Formula  Symmetry  Functional  Computed onset above band gap [eV]  Onset of direct absorption at 10 per μm [eV]  Direct absorption at 589 nm [per μm]  Efficiency of an ideal solar cell 0.5 μm thick by direct absorption [%]
sodium indium rhodium oxide Na3In3RhO8  R-3m  r²SCAN shifted to the HSE06 gap  0.06  3.13  4.7  16.8
bismuth vanadium oxide Bi3V16O32  P1  r²SCAN+U shifted to the HSE06 gap  0.05  1.25  22  29.8
sodium niobium oxide NaNbO2  P6_3/mmc  r²SCAN shifted to the HSE06 gap  0.14  2.66  0.00  13.3
Ca2CuLa2O12Ti3  P4/mmm  r²SCAN shifted to the HSE06 gap  1.04  3.14  0.00  3.0
rubidium beryllium arsenide RbBeAs  C2/m  r²SCAN+rVV10 shifted to the HSE06 gap  0.46  2.93  0.00  11.0
β-As2Mg3  -  r²SCAN shifted to the HSE06 gap  0.58  2.81  0.99  17.1
CrUI6  C2/m  r²SCAN+U+rVV10 shifted to the HSE06 gap  0.02  1.63  2.7  28.4
SScSe  C2/m  r²SCAN shifted to the HSE06 gap  1.03  2.35  4.9  8.8
potassium lanthanum sulfide KLaS4  P4/nbm  r²SCAN+rVV10 shifted to the HSE06 gap  0.88  3.59  0.00  3.1
Rb2SrUSe4  P2/m  r²SCAN+rVV10 shifted to the HSE06 gap  0.52  3.36  0.00  5.4
hafnium zirconium iridium antimonide HfZrIr2Sb2  Pm  r²SCAN shifted to the HSE06 gap  0.04  2.72  1.4  20.5
cadmium technetium oxide CdTcO4  C2/c  r²SCAN shifted to the HSE06 gap  0.36  2.41  4.8  17.6